First-principles data

| Compound | Case | Functional | Remark | Result |
|---|---|---|---|---|
| geminal-silanol-terminated α-quartz SiO2(0001) (9.7 OH nm⁻²) | etch step (*O)2Si(OH)2 + HCOOH(g) → (*O)Si(OCHO)(OH)2 + *OH (HCOOH breaking the Si-O back bond), 1.44 nm² surface cell | HSE06-D3(BJ)//r2SCAN+rVV10 with a ωB97M-V cluster correction | not checked against measurements | ΔE_ads prior to reaction (< 0 when bound) -0.57 eV; ΔE_rxn from isolated reactants to product 1.20 eV |
| clean Si(001)-(2×1) surface | reaction SnH4(g) → SnH3* + H* (dissociative adsorption) at the two atoms of one dimer (bare Si and bare Si), 2.36 nm² surface cell | r2SCAN+rVV10 | not checked against measurements | adsorption energy of the reactant before it reacts (negative values mean binding) -0.70 eV; energy of reaction, from isolated reactants to product -2.60 eV |
| clean Ge(001)-2×1 | reaction Si3H8(g) → SiH(SiH3)2* + H* (dissociative adsorption) at the two atoms of one dimer (bare Ge and bare Ge), 2.56 nm² cell | RPBE//r2SCAN+rVV10 | not checked against measurements | adsorption energy of the reactant before it reacts (negative values mean binding) 0.49 eV; energy of reaction, from isolated reactants to product -0.69 eV |
| Si(001)-(2×1)-H surface | reaction SnCl4(g) + H* → SnCl3* + HCl(g) (exchange with a surface group; the two bonds swap partners) at a surface Ge atom next to Ge, 2.36 nm² surface cell | rev-vdW-DF2//r2SCAN+rVV10 | not checked against measurements | adsorption energy of the reactant before it reacts (negative values mean binding) -0.35 eV |
| bare W(110) | reaction aniline → NHPh* + H* (dissociative adsorption), 1.13 nm² cell | r2SCAN+rVV10 | not checked against measurements | adsorption energy of the reactant before it reacts (negative values mean binding) -3.68 eV; energy of reaction, from isolated reactants to product -3.82 eV; reaction energy for the lowest-energy site found, from separated reactants to product -4.29 eV |
| diamond(111), with one H on each top C atom | reaction C-H* + MoO2Cl2 → C-MoO2Cl* + HCl (ligand exchange on a hydrogen-ended surface), 0.88 nm² surface cell | HSE06-D3(BJ)//r2SCAN+rVV10 with a ωB97M-V cluster correction | not checked against measurements; its electronic state is in doubt | adsorption energy of the reactant before it reacts (negative values mean binding) -0.36 eV |
| a-HfO2 with 6.7 F/nm² | etch step *HfF5 + HCl(g) → *HfF5-Cl + H (on 1 O) (HCl splitting its H-Cl bond), at a site where one Hf atom starts bonded to F at 1.89, F at 2.06, F at 2.09, F at 2.15, F at 2.16, O at 1.96 Å, 1.19 nm² cell | r2SCAN+rVV10 | not checked against measurements; one patch of a glass that a learned potential made; one site of one small amorphous model; the surface is metastable, as it has a lower form | ΔE_ads before reaction (negative if bound) -0.40 eV; reaction energy referenced to the separated reactants -0.34 eV |